Simulation summary

Ge<sub>3</sub>Sn (P-4m2), (100) plane strained biaxially by -2% by MACE-MPA-0 (machine-learned potential) => atomic volume 25 A^3/atom
Cs<sub>3</sub>KAg<sub>2</sub>Sb<sub>2</sub> (Pm), (001) plane strained biaxially by +3% by DFT-PBE => atomic volume 43 A^3/atom
In<sub>2</sub>Ga<sub>2</sub>PAs<sub>2</sub>Sb (Pmm2), uniaxial [001] strain of +0.8% by DFT-PBEsol => atomic volume 26 A^3/atom
InCu3O2 (P2), -1.2% uniaxial strain along [100] by DFT-PBE => atomic volume 16 A^3/atom